First-principles data

When Al2PSb [P-4m2, no. 115] (+3.6% shear strain between [110] and [001]) is calculated with PBE+D3(BJ), the minimum optical phonon frequency ω_min at the Γ point (imaginary modes negative) is 91.77 cm⁻¹. When InGa3As2Sb2 [Cmm2] (+2% biaxial strain in the (001) plane, other dimensions held) is calculated with PBE, the minimum optical phonon frequency ω_min at the Γ point (imaginary modes negative) is 52.89 cm⁻¹. We ran PET-MAD-S 1.6 (machine-learned potential) on ZrTiPd2Sn2 [P-4m2] (at 4 GPa) and found that its minimum optical phonon frequency ω_min at the Γ point (imaginary modes negative) is 101.2 cm⁻¹. When L12 TaIr3 [Pm-3m] is calculated with CHGNet 0.3.0 (machine-learned potential), the minimum optical phonon frequency ω_min at the Γ point (imaginary modes negative) is 33.54 cm⁻¹. We ran PBEsol on spinel magnesium gallate [Fd-3m, no. 227] (-3% biaxial strain in the (001) plane, other dimensions held) and found that its minimum optical phonon frequency ω_min at the Γ point (imaginary modes negative) is 128.3 cm⁻¹, its one-third of the trace of the high-frequency dielectric tensor is 3.581, its directionally averaged long-wavelength refractive index is 1.892 and its Δn (ne − no) is 0.004. In experiments on unstrained MgGa2O4 (spinel, Fd-3m), the refractive index is 2 (single crystal, at 300 nm, ellipsometry). When Ag5InBiO6 (silver indium bismuth oxide) [P312, no. 149] is calculated with MACE-MPA-0 (machine-learned potential), the minimum optical phonon frequency ω_min at the Γ point (imaginary modes negative) is 29.48 cm⁻¹. When ScGaN2 (scandium gallium nitride) [R-3m, no. 166] (-0.5% biaxial strain in the (0001) plane) is calculated with PBEsol, the minimum optical phonon frequency ω_min at the Γ point (imaginary modes negative) is 138.8 cm⁻¹ and the one-third of the trace of the high-frequency dielectric tensor is 8.938. We ran r2SCAN on CdS (cadmium sulfide) [P3m1, no. 156] and found that its minimum optical phonon frequency ω_min at the Γ point (imaginary modes negative) is 20.05 cm⁻¹, its one-third of the trace of the high-frequency dielectric tensor is 5.481 and its directionally averaged long-wavelength refractive index is 2.341. In the lab, CdS (wurtzite, P63mc) shows an electronic permittivity of 5.2 (298 K) and a refractive index of 2.529.